First-principles data

A slab cut parallel to the (0001) plane of TaNb2Co9 (thickness t ≈ 12 Å (ordered-cell indices), Ir substitution at the outermost Co sites) was studied in HSE, where its work function equals 5.41 eV. Within r²SCAN, the (100) surface plane of ScMo5 [#12] (14.3 Å thin film) is found to have a work function of 3.95 eV. The (100) surface plane of YPt3As [#107] (4.0 Å thin film) was studied in HISS, where its work function equals 4.03 eV. A slab cut parallel to the (11-20) plane of BaLaPd2Ga2 (thickness ≈ 9 Å) was studied in GGA-PBEsol, where its work function equals 3.04 eV. The (100) surface plane of In4PAs2Sb [#121] (12.3 Å thin film) was studied in r2SCAN+D3(BJ) (remark: doubtful), where its work function equals 4.62 eV. Within r²SCAN, a slab cut parallel to the (110) plane of LaPt (around 13 angstroms thick, outermost lanthanum swapped out for gadolinium) is found to have a work function of 3.52 eV. The (10-10) surface of Ca6AuSb2 [P-62m] (21.3 Å film) was studied in HSE (remark: doubtful), where its work function equals 2.72 eV. Within HISS, the (110) surface plane of TiNbMnRu [#216] (8.6 Å thin film) (remark: doubtful: a missing or small moment may come from starting with too little spin, or none) is found to have a work function of 4.61 eV. The (11-20) surface of Sc4Au2AgGa [R-3m] (7.1 Å film) was studied in vdW-DF2, where its work function equals 4.12 eV. The (110) surface of Ca4AuSnN2 [Amm2] (7.1 Å film) was studied in r²SCAN, where its work function equals 3.39 eV. The (11-20) surface plane of HfTaVC2 [#160] (4.7 Å thin film) was studied in r²SCAN, where its work function equals 3.33 eV. Within GGA-PBEsol, the (001) surface plane of MgScNi [#63] (3.8 Å thin film) is found to have a work function of 3.60 eV. Within HISS, the (11-20) surface plane of PdNi5 [#187] (7.6 Å thin film) is found to have a work function of 4.39 eV. Within optB88-vdW, the (001) surface plane of Pd5Se4 [#14] (10.8 Å thin film) is found to have a work function of 5.33 eV. Within HSE, the (001) surface of Hf2CoNi6 [C2/m] (17.8 Å film) (remark: doubtful) is found to have a work function of 4.67 eV. The (0001) surface plane of VRh3 [#194] (8.5 Å thin film) was studied in LDA, where its work function equals 5.13 eV. A slab cut parallel to the (0001) plane of Sc2Ni6Si (thickness t ≈ 11 Å (ordered-cell indices)) was studied in OFR2, where its work function equals 4.54 eV. Within r2SCAN+SOC, the (001) surface plane of Sc3BiTe2 [#71] (18.6 Å thin film) is found to have a work function of 3.13 eV. Within r²SCAN, the (101) surface of BaFeP [P4/nmm] (10.6 Å film) (remark: doubtful: the cell isn't fully relaxed) is found to have a work function of 3.22 eV. Within r²SCAN, the (100) surface of Cu2InFeSe4 [I-42m] (8.5 Å film) is found to have a work function of 5.22 eV. Within GGA-PBEsol, the (110) surface of Fe5Pt4Pd [P4/mmm] (3.8 Å film) is found to have a work function of 5.03 eV. Within LDA, a two-dimensional crystal of TeAsCl [#186] (5L) (remark: doubtful) is found to have a work function of 7.19 eV. The (100) surface plane of HfTi2O [#65] (4.6 Å thin film) was studied in SCAN+rVV10, where its work function equals 3.95 eV. The (101) surface of Ga2SnBi2 [I4/mmm] (11.2 Å film) was studied in HSE, where its work function equals 4.15 eV.